Calculated properties

Within HSE06, SnZnAg2Te2S2 (space group Fmm2) is found to have a calculated E_gap of 0.19 eV. Within r2SCAN+rVV10, Li3SiTe3 (space group C2/m) is found to have a mass per unit volume of 3.96 g/cc and an energy of cohesion of 3.20 eV/atom.